Q: What does r2SCAN0 give for WMo3S3Te5 [Pm, #6]?
A: The calculated maximum gap around the Fermi energy is 1.687 eV and the calculated highest occupied to lowest unoccupied eigenvalue gap is 1.687 eV.

Task: estimate the PBEsol result for an iron-on-silicon substitution (Fe_{Si}) in wurtzite-derived zinc silicon nitride (with 25% iron) (remark: doubtful).
Answer: calculated maximum gap around the Fermi energy 0.278 eV